Calculated properties

| Crystal | Symmetry | System | Theory | Calculated band gap [eV] |
|---|---|---|---|---|
| ClF | P21/c | at 1.5 GPa | EV93 | 2.58 |
| YCuS2 | P3m1 | - | M11 | 7.25 |
| Mg5S3Te2 | I-4m2 | - | rVV10 | 1.77 |
| Ta2NbN3 | Amm2 | - | HSE06 hybrid DFT | 0.00 |